Simulation summary

We ran r2SCAN+rVV10 on a freestanding (112)-oriented tetragonal HfO2 (P42/nmc) thin film with a thickness of 7 cation layers (clean slab, indexed to a 3.6 × 3.6 × 5.2 Å bulk cell) (remark: not checked against measurements; the film left that phase as it relaxed, and what it became depends on the search; the k-mesh can miss a band edge) and found that its surface ionization potential on the side where the vacuum level lies higher is 6.71 eV, its ionization energy of the surface with the lower vacuum level is 6.53 eV, its electron affinity of the surface with the higher vacuum level is 2.45 eV, its electron affinity (EA) on the lower-vacuum-level side is 2.28 eV and its theoretical Eg (counting any surface states) is 4.2 eV.
We ran HSE06 on r2SCAN+rVV10 geometries on a freestanding (101)-oriented tetragonal ZrO2 (P42/nmc) thin film with a thickness of 3 cation layers (top and bottom surfaces each with 4 H2O added per 45 Å², Miller indices of the 3.6 × 3.6 × 5.2 Å cell) (remark: this method missed its lab check; sensitive to the arrangement of H; the k-mesh can miss a band edge) and found that its bulk-referenced ionization potential (average of the two surfaces) is 6.62 eV.
We ran one-shot HSE06 on r2SCAN+rVV10 orbitals and geometries on a freestanding (111)-oriented Hf0.5Zr0.5O2 thin film 5 cation layers thick, cut from the ferroelectric orthorhombic Pca2_1 phase (polar axis c, Hf and Zr in alternate planes, with 1 × (O replaced by N on the positive face and O replaced by F on the negative face) per 45 Å² cell) (remark: this method missed its lab check; the k-mesh can miss a band edge) and found that its ionisation energy from the bulk band edge (polarisation's positive face) is 7.65 eV and its ionisation energy from the bulk band edge (polarisation's negative face) is 7.90 eV.